DFT results

VFe2Pt2, (001) film, about 8 Å thick ({110} on the underlying tetragonal axes), with Ni for the outermost Pt / PBEsol+DMFT / maximum long-time d-shell magnetic moment in the paramagnetic phase 2.195 μB / largest instantaneous d-shell magnetic moment 2.570 μB
Rb2Sr4Bi2O9F [Pmmm], middle pair / TPSSh (remark: doubtful: the cell's symmetry or starting geometry may have kept it from a lower structure) / calculated gap between the highest occupied and lowest unoccupied levels 0.318 eV
intermetallic TaMoRh₃Co₃ [P6̄m2, no. 187], neutral Rh on the Co site, 24-atom supercell / r2SCAN / DOS near E_F (about ±0.4 eV) 0.640 states/eV per atom / spin polarization near the Fermi level -22.52 % / largest on-site spin moment 1.432 μB
intermetallic Mn₄FeNi₁₅ [P4/mmm, no. 123], Co at the Ni position (site 4 of 6), 6.67% Co doping / HISS (remark: doubtful: the cell isn't fully relaxed) / DOS near E_F (about ±0.4 eV) 0.230 states/eV per atom / spin polarization near the Fermi level -5.10 % / cell spin magnetic moment 31.41 μB / largest on-site spin moment 4.083 μB
intermetallic Ba₂Au [I4/mmm, no. 139], neutral Ba interstitial, 27-atom supercell / r2SCAN / DOS near E_F (about ±0.4 eV) 0.896 states/eV per atom
VRh3 [Pm-3m], Ti substituting for V, 25% Ti / r2SCAN / DOS near E_F (about ±0.4 eV) 0.665 states/eV per atom
intermetallic NiCu₅Al₄ [P3m1, no. 156], In at the Al position (site 2 of 4), 25% In doping / HSE06 (remark: doubtful) / cell spin magnetic moment 1.196 μB / largest on-site spin moment 1.246 μB
Au₃Sn₂Sb (gold tin antimonide), (110)-oriented film, approximately 13 Å thick, indexed in the ordered unit cell, with In on the outermost Sn sites / HISS / DOS near E_F (about ±0.2 eV) 0.297 states/eV per atom